Computed values

- Y6Fe2Sn (space group Immm): r²SCAN 4d-projected electron count per Y site in the occupied bands 2.1, barycentre of the filled part of the Y 4d band referenced to the Fermi energy -1.43 eV, 3d-projected electron count per Fe site in the occupied bands 6.8, barycentre of the filled part of the Fe 3d band referenced to the Fermi energy -2.23 eV, 5s-projected electron count per Sn site in the occupied bands 1.4, barycentre of the filled part of the Sn 5s band referenced to the Fermi energy -7.63 eV
- Ge6 Pt1 Y2 (space group Cmce): r²SCAN V/N 19.8 A^3/atom